Simulation summary

PBEsol predicts that Cs2SnPbCl6 in P4/mmm has a mixing energy relative to CsPbCl3 and CsSnCl3 in the Pm-3m structure of 1.179 meV per atom.